At the HSE06 hybrid DFT level, a Ge–Co defect pair (Ge_Si–Co_i) in diamond cubic Si (charge +1, spin 1, about C2v symmetry, nucleus: Si with 4 Si at 2.36 to 2.39 Å and 1 Co at 2.73 Å, 2.73 Å from the atom with the most spin) (remark: the isotropic part lacks core polarization) shows a smallest-magnitude principal value of the ²⁹Si hyperfine tensor of -5.84 MHz, a median-magnitude eigenvalue of A(²⁹Si) of -7.23 MHz and a ²⁹Si HF tensor principal value Aii (largest in magnitude) of -8.49 MHz. At the HSE06 hybrid DFT level, B on Si's site next to C on N's site in β-Si3N4 (P63/m) (charge +1, spin 1/2, on the N site with 3 Si at a mean 1.73 Å, about C1 symmetry, nucleus: Si with 3 N at 1.71 to 1.73 Å and 1 C at 1.88 Å, 1.88 Å from the atom with the most spin) (remark: the isotropic part lacks core polarization) shows a smallest-magnitude principal value of the ²⁹Si hyperfine tensor of 22.6 MHz, a median-magnitude eigenvalue of A(²⁹Si) of 26.7 MHz and a ²⁹Si HF tensor principal value Aii (largest in magnitude) of 29.9 MHz.